First-principles data

Task: estimate the r²SCAN result for the (010) surface of orthorhombic CoFe3Mn [Imm2] (7.0 Å slab) (remark: doubtful: it includes the strain energy of another functional's geometry).
Answer: E_surf 1.77 J/m²

Q: What does PET-OMat-S (machine-learned potential) give for the (110) surface of tetragonal Cu5Ta [P4/mmm] (5.7 Å slab)?
A: The E_surf is 1.77 J/m².

Task: estimate the PET-OMat-S (machine-learned potential) result for the (11-20) surface of hexagonal AuSrAs [P-6m2] (6.7 Å slab).
Answer: E_surf 0.71 J/m²

Q: What does r²SCAN give for the (11-20) surface of trigonal Ni2Pt7 [P-31m] (7.1 Å slab)?
A: The E_surf is 2.05 J/m².

Q: What does DFT-LDA give for the (110) surface of tetragonal SnPd8 [I4/mmm] (5.9 Å slab) (remark: doubtful: it includes the strain energy of another functional's geometry)?
A: The E_surf is 2.11 J/m².

Q: What does HISS give for the (110) surface of tetragonal NiCoFe3 [P4mm] (5.2 Å slab) (remark: doubtful: it includes the strain energy of another functional's geometry)?
A: The E_surf is 1.33 J/m².

Q: What does HISS give for the (010) surface of orthorhombic GaInPAs [Pmm2] (10.2 Å slab) (remark: doubtful: it includes the strain energy of another functional's geometry)?
A: The E_surf is 0.73 J/m².

Q: What does HSE give for the (100) surface of V5Pd [C2/m] (8.9 Å film) (remark: doubtful: it includes the strain energy of another functional's geometry)?
A: The E_surf is 2.98 J/m².

Q: What does SOGGA give for the (100) surface of monoclinic PtNb4 [C2/m] (6.6 Å slab) (remark: doubtful: it includes the strain energy of another functional's geometry)?
A: The E_surf is 3.66 J/m².

Q: What does GGA-PBEsol give for the (010) surface of orthorhombic Ag2GeSTe2 [Cmc21] (7.3 Å slab)?
A: The E_surf is 0.16 J/m².

Q: What does vdW-DF3-opt1 give for the (010) surface of monoclinic ZnLa2Si [P21/m] (8.2 Å slab) (remark: doubtful: it includes the strain energy of another functional's geometry)?
A: The E_surf is 1.12 J/m².

Q: What does GGA-PBEsol give for the (110) surface of tetragonal AgMg3Ba4 [P4/mmm] (8.9 Å slab)?
A: The E_surf is 0.49 J/m².

Q: What does GGA-PBEsol give for the (010) surface of orthorhombic Ga2Zn5La [Immm] (14.1 Å slab)?
A: The E_surf is 1.11 J/m².

Task: estimate the DFT-LDA result for the (001) surface of kullerudite (nickel diselenide) (3.6 Å slab) (remark: doubtful: it includes the strain energy of another functional's geometry).
Answer: E_surf 0.53 J/m²

Q: What does DFT-LDA give for the (11-20) surface of hexagonal V2SiN2S2 [P-6m2] (4.5 Å slab) (remark: doubtful: it includes the strain energy of another functional's geometry)?
A: The E_surf is 2.07 J/m².

Q: What does DFT-LDA give for the (100) surface of orthorhombic MgRb2HF3 [Immm] (10.1 Å slab) (remark: doubtful: it includes the strain energy of another functional's geometry)?
A: The E_surf is 0.47 J/m².

Q: What does r²SCAN give for the (001) surface of tetragonal lanthanum orthovanadate [I41/a] (8.9 Å slab)?
A: The E_surf is 0.73 J/m².

Task: estimate the PET-MAD-S 1.6 (machine-learned potential) result for the (001) surface of tetragonal ordered CaSe0.8Te0.2 [I4/m] (9.0 Å slab).
Answer: E_surf 0.40 J/m²

Task: estimate the HSE result for the (100) surface of RbO4I [I41/a] (9.0 Å film).
Answer: E_surf 0.26 J/m²

Task: estimate the BLYP result for the (111) surface of cubic ReTl2Cl6 [Fm-3m] (11.2 Å slab) (remark: not the ground state; doubtful: it includes the strain energy of another functional's geometry).
Answer: E_surf 0.04 J/m²

Task: estimate the PET-OMat-S (machine-learned potential) result for the (100) surface of tetragonal GaRhV2 [I4/mmm] (8.2 Å slab).
Answer: E_surf 2.01 J/m²

Task: estimate the r²SCAN result for the (110) surface of V2Pd3 [I4/mmm] (5.7 Å film).
Answer: E_surf 2.17 J/m²

Q: What does r2SCAN-L give for the (100) surface of tetragonal NiPtSi [P4/nmm] (12.4 Å slab) (remark: doubtful: it includes the strain energy of another functional's geometry)?
A: The E_surf is 1.76 J/m².

Q: What does MACE-MPA-0 (machine-learned potential) give for the (010) surface of orthorhombic CuV9 [Cmmm] (5.9 Å slab)?
A: The E_surf is 2.30 J/m².